DFT results

Q: What does r²SCAN (CP2K, relaxed) give for the interfacial Si hop in Si(001)/SiO2 at ε = -3.0% (model B, path O-Si⁴⁺-O around site 1, θ(Si-O-Si) = 123°, 150°)?
A: The ΔE of the hop is -0.856 eV and the activation barrier Ea for the diffusion jump is 0.428 eV.

Task: estimate the r²SCAN (VASP, relaxed, arrangements: 3) result for interfacial B in strained Si(110)/SiO2 (ε = -1.2%, q = +1, hop path Si⁰→Si³⁺→O, model A, entry #34: r(Si–Si) = 2.42 Å, θ(Si–O–Si) = 143°).
Answer: ΔE of the hop 0.537 eV and activation barrier Ea for the diffusion jump 1.66 eV

Q: What does PET-MAD (a learned potential) give for the Σ17(530) Cu GB with C_i at site 2 and S_Cu at the tight site?
A: The GB segregation energy E_seg per defect is -0.724 eV, the boundary energy γ is 0.284 J/m^2 and the excess volume per unit area is 0.774 Å.

Q: What does PET-MAD (a learned potential) give for a Σ3 twist (110) grain boundary in Cu with its roomy atom taken out?
A: The GB segregation energy E_seg per defect is -0.0934 eV, the boundary energy γ is 1.41 J/m^2 and the excess volume per unit area is 0.479 Å.

Q: What does HSE06 + SOC give for the Si/amorphous Ti0.33Si0.67 interface (sample 3) with B in place of Si at site 2 of layer 1 (neighboring atoms: 1 Ti and 4 Si)?
A: The E_seg relative to the bulk is -0.843 eV and the change in electron Schottky barrier height is -0.0221 eV.

Q: What does r²SCAN (VASP, relaxed) give for Ga in a void of the film (site 3, with 2 Ge and 2 Si as neighbours) at a contact of amorphous Ti0.50(Si,Ge)0.50 on Si0.5Ge0.5, sample 11?
A: The E_seg relative to the bulk is -0.0887 eV, the change in electron Schottky barrier height is -0.0336 eV and the extra volume due to the impurity atom is 0.0137 Å3.

Q: What does PET-MAD (a learned potential, grain ang: 16, relaxed ang: 12) give for the Mo Σ9(221) grain boundary with a vacancy at the loose site?
A: The GB segregation energy E_seg per defect is -0.0946 eV, the boundary energy γ is 3.37 J/m^2 and the excess volume per unit area is 0.742 Å.

Q: What does r²SCAN (VASP, on a learned potential's structure) give for As diffusion via the O–Si⁴⁺–O path at the SiO2/Si(111) interface (model A, around site 8, ∠Si–O–Si = 131° and 117°)?
A: The formation energy referenced to the atom in crystalline Si is 3.77 eV and the ΔE of the hop is -0.588 eV.